Computed values

With r²SCAN+D3(BJ), we obtain for monoclinic C2H9N4O4As in Cc (at 0.5 GPa) a lattice constant a of 6.616 Å, a density of 2.151 g/cm³, a mean distance to the nearest neighbour of 1.161 Å, a shortest distance from N to its first shell of neighbours of 1.012 Å and a longest distance from N to its first shell of neighbours of 1.037 Å.
With DFT (r2SCAN), we obtain for cubic AgRh2Ge in Fm-3m a lattice constant a of 6.145 Å, a density of 11.06 g/cm³ and a mean distance to the nearest neighbour of 2.661 Å.
With DFT (r2SCAN), we obtain for tetragonal Al3Mo2 in I4/mmm (-2.4% biaxial strain parallel to (001)) a lattice constant a of 3.247 Å, a lattice constant c of 14.11 Å, a density of 6.093 g/cm³, a mean distance to the nearest neighbour of 2.661 Å, a shortest distance from Al to its first shell of neighbours of 2.643 Å and a longest distance from Al to its first shell of neighbours of 2.989 Å.
Calculations on hexagonal SnZr4C2Se in P-6m2 (-0.75% biaxial strain parallel to (0001)) with DFT (r2SCAN) yield a lattice constant a of 3.404 Å, a lattice constant c of 13.68 Å, a density of 7.098 g/cm³, a mean distance to the nearest neighbour of 2.476 Å, a shortest distance from Zr to its first shell of neighbours of 2.318 Å and a longest distance from Zr to its first shell of neighbours of 2.322 Å.